Compound, Space group, System, Theory, Remark, Result
Ag6HgGa, P4/mmm, -, hybrid DFT (HSE06), -, formation energy per atom 0.0 eV/atom
1T-platinum disulfide, -, [11-20]–[0001] shear strain: +6.75%, HSE06+D3, doubtful, harmonic mean of the directional hole effective masses 0.572 m_0